DFT results

rev-vdW-DF2 gives H(ads) on Mo(321) predosed with C to 5.4 atoms per nm² (cell cross-section 1.11 nm^2) (remark: the surface itself rearranges; the layer rearranges into a lower form than its reference; the layer has a lower arrangement that the search missed) a d(H_ads–Mo_surf), shortest of 1.89 Å.